Computed values

* W on Ga's site with added H near the interface of amorphous Al2O3 on β-Ga2O3(-201), 0.3 Å into the β-Ga2O3 from interface 1: TASK (remark: one site in one model; includes a wider rearrangement of the stack; its depth differs with its charge; not checked against measurements) ε(0/-2) above the β-Ga2O3 valence band maximum 3.80 eV, ε(-2/-3) above the β-Ga2O3 valence band maximum 4.04 eV
* V_O + H near the interface of amorphous SiO2 on beta-Ga2O3(-201), 1.0 Å into the β-Ga2O3 from interface 1: TASK (remark: one site in one model; a metastable level in HSE06; the passivant doesn't stay bonded at the defect; the defect moves or rebonds away from this site; its depth differs with its charge; the same calculation in HSE06 missed its lab check) ε(+2/+1) above the β-Ga2O3 valence band maximum 1.53 eV